MAX-phase Nb2GeC: theory against experiment

Density. Calculations give 7.88 g/cm³ with r2SCAN+rVV10, 7.99 g/cm³ with PBEsol, 7.82 g/cm³ with r2SCAN and 7.76 g/cm³ with PBE. Measurements give 7.7 g/cm³ (theoretical density from lattice parameters).